crystal & system & method & remark & result \\
\hline
bare Si(100), with buckled dimers (p(2×2)) & etch step (*Si)2(*SiF)SiF → (*Si)2SiF2 + *Si (F moving from its neighbour; once the site has reacted with 1 F2), 1.18 nm² cell & transition-state theory on HSE06-D3(BJ)//r²SCAN+rVV10 & r2SCAN+rVV10 missed its lab check on barriers & log10 of the rate constant of crossing the barrier in s⁻¹ (25 °C) -20.0; log10 of the rate constant of crossing the barrier in s⁻¹ (250 °C) -5.8; log10 of the rate constant of crossing the barrier in s⁻¹ (600 °C) 1.8 \\
SiO$_2$(101) (α-cristobalite, 4.9 single silanols/nm²) & reaction O-H* + Si2Cl6 → O-SiCl3* + SiHCl3 (first ligand exchange; SiCl3 = trichlorosilyl), 1.63 nm² cell & transition-state theory on HSE06-D3(BJ)//r²SCAN+rVV10 with a CCSD(T) cluster correction & r2SCAN+rVV10 missed its lab check on barriers; a higher saddle may lie on the way & log10 of the rate constant of crossing the barrier in s⁻¹ (from the adsorbed state, 300 °C) -1.7; log10 of the rate constant of crossing the barrier in s⁻¹ (from the adsorbed state, 400 °C) 0.3 \\
otherwise H-covered Si(001)-2×1 & reaction F* + H* → HF(g) (recombinative desorption) at neighbouring atoms of two dimers in one row (Ge-F and Ge-H), 2.36 nm² cell & transition-state theory on HSE06-D3(BJ)//r²SCAN+rVV10 with a CCSD(T) cluster correction & r2SCAN+rVV10 missed its lab check on barriers; a state with two lone dangling bonds may have a lower, spin-polarized form; the products lie above the transition state & log10 of the rate constant of crossing the barrier in s⁻¹ (400 °C) -2.2; log10 of the rate constant of crossing the barrier in s⁻¹ (600 °C) 1.3; log10 of the rate constant of crossing the barrier in s⁻¹ (800 °C) 3.5; log10 of the rate constant of crossing the barrier in s⁻¹ (1000 °C) 5.0 \\
Si$_{0.75}$Ge$_{0.25}$ (001) 2x1, clean, fully strained to Si, in-plane strain −1.0% & reaction SiH3CH3(g) → SiH2CH3* + H* (dissociative adsorption) at the two atoms of one dimer (bare Si and bare Si), 2.36 nm² cell & transition-state theory on r²SCAN+rVV10 & this method missed its lab check on barriers; one random arrangement of the alloy & log10 of the rate constant of crossing the barrier in s⁻¹ (from the adsorbed state, 800 °C) 10.6; log10 of the rate constant of crossing the barrier in s⁻¹ (from the adsorbed state, 1000 °C) 10.9 \\
β-Si3N4(0001) with 6.0 Si-H and 6.0 NH per nm² & etch step (*N)2(*NH)SiH + HF(g) + H2O(g) → (*N)2(*NH)SiF + H2(g) + H2O(g) (HF replacing H, with H2O as the proton's relay), 1.50 nm² cell & transition-state theory on ωB97M-V//r²SCAN+rVV10 & r2SCAN+rVV10 missed its lab check on barriers & log10 of the rate constant of crossing the barrier in s⁻¹ (from the adsorbed state, 25 °C) -17.5; log10 of the rate constant of crossing the barrier in s⁻¹ (from the adsorbed state, 250 °C) -5.1; log10 of the rate constant of crossing the barrier in s⁻¹ (from the adsorbed state, 600 °C) 1.5 \\
bare Ge(100), with buckled dimers (p(2×2)) & reaction Hf(NMe2)3* → Hf(NMe2)2* + NMe2* (further dissociation; following Hf(NMe2)4 → Hf(NMe2)3* + NMe2*; the grafted Hf is bonded to three Ge of the surface), 1.28 nm² cell & transition-state theory on r²SCAN+rVV10 & not checked against measurements & log10 of the rate constant of crossing the barrier in s⁻¹ (from an intermediate, 100 °C) -17.8; log10 of the rate constant of crossing the barrier in s⁻¹ (from an intermediate, 200 °C) -11.6; log10 of the rate constant of crossing the barrier in s⁻¹ (from an intermediate, 300 °C) -7.5; log10 of the rate constant of crossing the barrier in s⁻¹ (from an intermediate, 400 °C) -4.7 \\
InAs(110) clean surface & reaction N (adatom) + As (top layer) → N (top layer) + As (adatom) (an adatom's exchange into the top layer), 1.57 nm² cell & transition-state theory on rev-vdW-DF2//r²SCAN+rVV10 & not checked against measurements & log10 of the rate constant of crossing the barrier in s⁻¹ (from an intermediate, 400 °C) 6.3; log10 of the rate constant of crossing the barrier in s⁻¹ (from an intermediate, 550 °C) 7.4; log10 of the rate constant of crossing the barrier in s⁻¹ (from an intermediate, 700 °C) 8.2 \\
Ti(0001) whose terrace holds 5.1 Cl atoms per nm² & etch step *TiCl + *Cl → TiCl2(g) (the Ti is an adatom, and takes Cl from the terrace), 1.19 nm² cell & transition-state theory on r²SCAN+rVV10 & not checked against measurements; r2SCAN+rVV10's magnetism here may be an artefact; the products lie above the transition state; the saddle may be that of another motion & log10 of the rate constant of crossing the barrier in s⁻¹ (25 °C) 8.4; log10 of the rate constant of crossing the barrier in s⁻¹ (250 °C) 10.0; log10 of the rate constant of crossing the barrier in s⁻¹ (600 °C) 10.9 \\
AlN(10-10), with one NH2 on each top Al and one H on each top N & reaction N-H* + SiH(NMe2)3 → N-SiH(NMe2)2* + HNMe2 (first ligand exchange), 0.93 nm² cell & transition-state theory on rev-vdW-DF2//r²SCAN+rVV10 & r2SCAN+rVV10 missed its lab check on barriers; other bonds change too & log10 of the rate constant of crossing the barrier in s⁻¹ (from the adsorbed state, 100 °C) -4.3; log10 of the rate constant of crossing the barrier in s⁻¹ (from the adsorbed state, 200 °C) -0.8; log10 of the rate constant of crossing the barrier in s⁻¹ (from the adsorbed state, 300 °C) 1.4; log10 of the rate constant of crossing the barrier in s⁻¹ (from the adsorbed state, 400 °C) 3.0 \\
H-covered Si(001)-(2×1) whose reaction site has one Ga atom directly underneath & reaction H* + H* → H2(g) (recombinative desorption) at neighbouring atoms of two dimers in one row (Si-H and Si-H), 2.36 nm² cell & transition-state theory on rev-vdW-DF2//r²SCAN+rVV10 & r2SCAN+rVV10 missed its lab check on barriers & log10 of the rate constant of crossing the barrier in s⁻¹ (400 °C) 0.0; log10 of the rate constant of crossing the barrier in s⁻¹ (600 °C) 3.1; log10 of the rate constant of crossing the barrier in s⁻¹ (800 °C) 5.0; log10 of the rate constant of crossing the barrier in s⁻¹ (1000 °C) 6.3 \\
otherwise H-covered 4H-SiC(0001) & reaction SiH3* + H* → SiH2* + H2(g) (elimination from an adsorbed fragment; the group's H leaves with the other site's H, and its Si atom bonds to that site) at two neighbouring top atoms (Si-SiH3 and Si-H), 0.98 nm² cell & transition-state theory on r²SCAN+rVV10 & not checked against measurements & log10 of the rate constant of crossing the barrier in s⁻¹ (1100 °C) 1.7; log10 of the rate constant of crossing the barrier in s⁻¹ (1350 °C) 3.4; log10 of the rate constant of crossing the barrier in s⁻¹ (1600 °C) 4.7 \\
InP(100)-(2×2), ending in P dimers with one H each & etch step *In + *PH + HF(g) + HF(g) → *In-F + *PH-H + HF(g) (HF splitting its H-F bond over In and PH, with a second HF as the proton's relay), 1.39 nm² cell & transition-state theory on RPBE//r²SCAN+rVV10 & not checked against measurements & log10 of the rate constant of crossing the barrier in s⁻¹ (from the adsorbed state, 25 °C) -1.2; log10 of the rate constant of crossing the barrier in s⁻¹ (from the adsorbed state, 250 °C) 4.6; log10 of the rate constant of crossing the barrier in s⁻¹ (from the adsorbed state, 600 °C) 7.8 \\